{"formula": "La₃OSn", "sg": "Pm3̄m, No. 221", "xc": "PBEsol with spin–orbit coupling", "ωp [eV]": 4.7, "Fermi-surface rms of the electron group velocity [×10⁶ m/s]": 0.49, "logarithmic average phonon frequency ω_log [meV]": 12, "α²F(ω)/ω-weighted RMS phonon energy [meV]": 16, "electron-phonon coupling constant λ times mean square phonon energy [meV²]": 160, "energy below which phonons contribute 50% of the EPC constant λ [meV]": 11}
{"formula": "BCoSr", "sg": "P4/nmm, No. 129", "xc": "r2SCAN", "ωp [eV]": 1.9, "Fermi-surface rms of the electron group velocity [×10⁶ m/s]": 0.39, "logarithmic average phonon frequency ω_log [meV]": 25, "α²F(ω)/ω-weighted RMS phonon energy [meV]": 38, "electron-phonon coupling constant λ times mean square phonon energy [meV²]": 100, "energy below which phonons contribute 50% of the EPC constant λ [meV]": 24}
{"formula": "As₂NiZr₂", "sg": "P6₃/mmc, No. 194", "xc": "r2SCAN", "ωp [eV]": 2.3, "Fermi-surface rms of the electron group velocity [×10⁶ m/s]": 0.48, "logarithmic average phonon frequency ω_log [meV]": 15, "α²F(ω)/ω-weighted RMS phonon energy [meV]": 18, "electron-phonon coupling constant λ times mean square phonon energy [meV²]": 57, "energy below which phonons contribute 50% of the EPC constant λ [meV]": 16}
{"formula": "OTi₃Zn₃", "sg": "Fd3̄m, No. 227", "xc": "r2SCAN", "ωp [eV]": 2.1, "Fermi-surface rms of the electron group velocity [×10⁶ m/s]": 0.17, "N_↑(EF) + N_↓(EF) [per eV per atom]": 0.76, "Eliashberg coupling constant λ": 0.58, "λtr": 0.58, "phonon energy at 50% of the integrated transport EPC strength λtr [meV]": 23}
{"formula": "LiRh₂Si₂", "sg": "P4/mbm, No. 127", "xc": "r2SCAN", "a-axis plasma energy [eV]": 4.2, "ωp (E ∥ c) [eV]": 4.4}
{"formula": "ScCu2Si2", "sg": "I4/mmm", "xc": "r2SCAN", "ωp [eV]": 4.5, "Fermi-surface rms of the electron group velocity [×10⁶ m/s]": 0.75, "N_↑(EF) + N_↓(EF) [per eV per atom]": 0.20, "Eliashberg coupling constant λ": 0.17, "λtr": 0.19, "phonon energy at 50% of the integrated transport EPC strength λtr [meV]": 22}
{"formula": "RuTe₂Zr₆", "sg": "P6̄2m, No. 189", "xc": "r2SCAN", "ωp [eV]": 3.5, "Fermi-surface rms of the electron group velocity [×10⁶ m/s]": 0.40, "logarithmic average phonon frequency ω_log [meV]": 12, "α²F(ω)/ω-weighted RMS phonon energy [meV]": 15, "electron-phonon coupling constant λ times mean square phonon energy [meV²]": 130, "energy below which phonons contribute 50% of the EPC constant λ [meV]": 13}
{"formula": "GeHf", "sg": "Fm3̄m, No. 225", "xc": "PBEsol with spin–orbit coupling", "ωp [eV]": 2.1, "Fermi-surface rms of the electron group velocity [×10⁶ m/s]": 0.42, "logarithmic average phonon frequency ω_log [meV]": 12, "α²F(ω)/ω-weighted RMS phonon energy [meV]": 18, "electron-phonon coupling constant λ times mean square phonon energy [meV²]": 59, "energy below which phonons contribute 50% of the EPC constant λ [meV]": 10}
{"formula": "BaZnGa6", "sg": "P4/mmm", "xc": "r2SCAN", "ωp [eV]": 5.3, "Fermi-surface rms of the electron group velocity [×10⁶ m/s]": 0.96, "N_↑(EF) + N_↓(EF) [per eV per atom]": 0.24, "Eliashberg coupling constant λ": 0.47, "λtr": 0.48, "phonon energy at 50% of the integrated transport EPC strength λtr [meV]": 11}
{"formula": "AsPtSr", "sg": "P6₃/mmc, No. 194", "xc": "r2SCAN", "ωp [eV]": 4.8, "Fermi-surface rms of the electron group velocity [×10⁶ m/s]": 0.57, "logarithmic average phonon frequency ω_log [meV]": 9.6, "α²F(ω)/ω-weighted RMS phonon energy [meV]": 11, "electron-phonon coupling constant λ times mean square phonon energy [meV²]": 100, "energy below which phonons contribute 50% of the EPC constant λ [meV]": 8.9}
{"formula": "CuGe₃Sr₂", "sg": "Fmmm, No. 69", "xc": "r2SCAN", "ωp [eV]": 1.7, "Fermi-surface rms of the electron group velocity [×10⁶ m/s]": 0.48, "logarithmic average phonon frequency ω_log [meV]": 14, "α²F(ω)/ω-weighted RMS phonon energy [meV]": 16, "electron-phonon coupling constant λ times mean square phonon energy [meV²]": 34, "energy below which phonons contribute 50% of the EPC constant λ [meV]": 13}
{"formula": "Ti2Rh", "sg": "I4/mmm", "xc": "r2SCAN", "a-axis plasma energy [eV]": 4.3, "ωp (E ∥ c) [eV]": 3.2}